## D022 Ni3V, (001) plane strained biaxially by +1.5%
MEAM (force field) results
strain-induced change in total energy: 5.328 meV/atom
half-trace of the in-plane stress tensor (compression negative): 4.445 GPa

## BiSrAsO6 (P312, #149), (0001) plane strained biaxially by -1.2%
PBEsol results
strain-induced change in total energy: 3.500 meV/atom
half-trace of the in-plane stress tensor (compression negative): -3.324 GPa